Computed values

1. Sr2LaRhO6 (P21/c): r²SCAN calculated band gap 0.0 eV
2. TlCu2TcCl8 (P-1): HSE calculated band gap 1.0 eV
3. Ti6Ga2P (P-62m): r²SCAN calculated band gap 0.0 eV
4. Ag2SbSeS2 (Cmc21): HSE calculated band gap 0.0 eV
5. MgV2O4 (C2/c): r2SCAN+U calculated band gap 1.2 eV
6. Na2Mn3PuS6 (C2/m): r²SCAN calculated band gap 0.2 eV
7. ScCo4Ga8 (I4/mmm): r²SCAN calculated band gap 0.0 eV
8. Na2PtBr4 (I4/mmm): r2SCAN+rVV10 calculated band gap 1.7 eV